Simulation summary

Compound & Case & Method & Remark & Result \\
\hline
O-covered TiN(111) (1 ML O in the sites the next N layer would occupy), 1/3 of the O carrying H & reaction C5H13O2Si* + H2 → C5H14O2Si + H* at a full inhibitor layer of trimethoxy(propyl)silane (bound by Si(nPr)(OMe)3 + H* → SiC5H13O2* + CH4O; 1.8 per nm²), 1.62 nm² cell, gas at 10 Pa & transition-state theory on rev-vdW-DF2//r2SCAN+rVV10 & r2SCAN+rVV10 missed its lab check on layers' densities and losses; a lower path may exist; with estimated vibrations & log10 of the net rate per site in s⁻¹, ignoring competing reactions (150 °C) -30.6; log10 of the net rate per site in s⁻¹, ignoring competing reactions (250 °C) -24.2; log10 of the net rate per site in s⁻¹, ignoring competing reactions (350 °C) -19.9; log10 of the net rate per site in s⁻¹, ignoring competing reactions (450 °C) -16.8 \\
distorted cubic TaN(100), bare & reaction Ru(EtCp)(dmpd) → Ru(EtCp)* + dmpd* (Ru(EtCp)(dmpd) = (2,4-dimethylpentadienyl)(ethylcyclopentadienyl)ruthenium), 1.54 nm² cell, gas at 10 Pa & transition-state theory on rev-vdW-DF2//r2SCAN+rVV10 & this method missed its lab check on sticking probabilities; a higher saddle may lie on the way; a structure isn't fully relaxed; an unconfirmed saddle; crowded by its periodic images; its electronic state is in doubt; the adsorbed molecule has a nearly broken bond; the ideal slab's distortion is peculiar to this cell; with estimated vibrations & log10 of the net rate per site in s⁻¹, ignoring competing reactions (150 °C) -6.9; log10 of the net rate per site in s⁻¹, ignoring competing reactions (250 °C) -3.0; log10 of the net rate per site in s⁻¹, ignoring competing reactions (350 °C) -0.4; log10 of the net rate per site in s⁻¹, ignoring competing reactions (450 °C) 1.5 \\
OH-terminated amorphous HfO$_2$ (6.7 OH nm⁻²) & reaction Hf(NMe2)4 → HfC8H24N4(H)* (in which the surface's O-H bond parts, with what it took from the surface in brackets; Hf(NMe2)4 = tetrakis(dimethylamido)hafnium) at a full inhibitor layer of butyltrihydroxysilane (bound by Si(nBu)(OH)3 + OH* → SiC4H11O3* + H2O; 4.2 per nm²), 1.19 nm² cell, gas at 10 Pa & transition-state theory on optB88-vdW//r2SCAN+rVV10 & not checked against measurements; from a constrained structure, not a true saddle; one patch of a glass that a learned potential made; the product can fall back, so it assumes a further step that takes 1 s; the reference layer relaxed to a lower form; the top may be a constrained point on the way into the layer; with estimated vibrations & log10 of the net rate per site in s⁻¹, ignoring competing reactions (150 °C) -8.8; log10 of the net rate per site in s⁻¹, ignoring competing reactions (250 °C) -10.2; log10 of the net rate per site in s⁻¹, ignoring competing reactions (350 °C) -11.9 \\
hydroxylated monoclinic ZrO2(-111), with 4.5 bridging OH per nm² & reaction Ru(cymene)(chd) → Ru(cymene)* + chd (Ru(cymene)(chd) = (1,3-cyclohexadiene)(p-cymene)ruthenium), 1.33 nm² cell, gas at 10 Pa & transition-state theory on optB88-vdW//r2SCAN+rVV10 & r2SCAN+rVV10 missed its lab check on sticking probabilities; a higher saddle may lie on the way; a lower path may exist; an approximate top, which may be no true saddle; crowded by its periodic images; other bonds change too & log10 of the net rate per site in s⁻¹, ignoring competing reactions (150 °C) -13.5; log10 of the net rate per site in s⁻¹, ignoring competing reactions (250 °C) -11.0; log10 of the net rate per site in s⁻¹, ignoring competing reactions (350 °C) -9.3; log10 of the net rate per site in s⁻¹, ignoring competing reactions (450 °C) -8.1 \\
clean (110) facet of Mo & reaction [C4H7O]* + Ru(tmm)(CO)3 → [C4H7O]Ru(tmm)(CO)2* + CO (Ru(tmm)(CO)3 = tricarbonyl(trimethylenemethane)ruthenium) at a full inhibitor layer of butanal (bound by butanal → C4H7O* + ½ H2; 5.9 per nm²), less one molecule per cell,, 1.54 nm² cell, gas at 10 Pa & transition-state theory on rev-vdW-DF2//r2SCAN+rVV10 & not checked against measurements; from a constrained structure, not a true saddle; the final products' energy is unknown; with estimated vibrations & log10 of the net rate per site in s⁻¹, ignoring competing reactions (150 °C) -33.9; log10 of the net rate per site in s⁻¹, ignoring competing reactions (250 °C) -27.9; log10 of the net rate per site in s⁻¹, ignoring competing reactions (350 °C) -23.9 \\
bare Ru(0001) & reaction [C7H8N]* + Ru(tmm)(CO)3 → [C7H8N]Ru(tmm)(CO)2* + CO (Ru(tmm)(CO)3 = tricarbonyl(trimethylenemethane)ruthenium) at a full inhibitor layer of p-toluidine (bound by toluidine → C7H8N* + ½ H2; 1.9 per nm²), 1.57 nm² cell, gas at 10 Pa & transition-state theory on r2SCAN+rVV10 & not checked against measurements; an unconfirmed saddle; with estimated vibrations & log10 of the net rate per site in s⁻¹, ignoring competing reactions (150 °C) -13.0; log10 of the net rate per site in s⁻¹, ignoring competing reactions (250 °C) -10.7; log10 of the net rate per site in s⁻¹, ignoring competing reactions (350 °C) -9.2 \\
clean (110) facet of W & reaction C2H5S* → C2H5* + S* at a full inhibitor layer of ethanethiol (bound by EtSH → C2H5S* + ½ H2; 6.1 per nm²), 1.48 nm² cell & transition-state theory on optB88-vdW//r2SCAN+rVV10 & r2SCAN+rVV10 missed its lab check on layers' densities and losses; other bonds change too; the loss may only thin the layer; the product can fall back, so it assumes a further step that takes 1 s; the products may lie far above their lowest places; with estimated vibrations & log10 of the net rate per site in s⁻¹, ignoring competing reactions (150 °C) 3.0; log10 of the net rate per site in s⁻¹, ignoring competing reactions (250 °C) 2.4 \\
Cu$_2$O(100) bearing 5.6 bridging OH per nm², as a model of copper's native oxide, with the product of MoO$_2$Br$_2$ reacting at O-H* to give O-MoO$_2$Br* and HBr & reaction MoO2Br* + H2 → MoHOBr(OH)*, 1.43 nm² cell, gas at 10 Pa & transition-state theory on r2SCAN+rVV10 & not checked against measurements; a lower path may exist; the path was followed in a higher electronic state; the product can fall back, so it assumes a further step that takes 1 s; with estimated vibrations & log10 of the net rate per site in s⁻¹, ignoring competing reactions (150 °C) -14.4; log10 of the net rate per site in s⁻¹, ignoring competing reactions (250 °C) -13.6; log10 of the net rate per site in s⁻¹, ignoring competing reactions (350 °C) -13.3; log10 of the net rate per site in s⁻¹, ignoring competing reactions (450 °C) -13.0 \\